Cu2NiSnO4 in P2/m, ↑↑ spin arrangement | HSEsol | theoretical band gap: 1.89 eV
MoTiGaC in P-3m1 | hybrid DFT (HSE06) | DOS within ~0.2 eV of EF: 0.205 states/eV per atom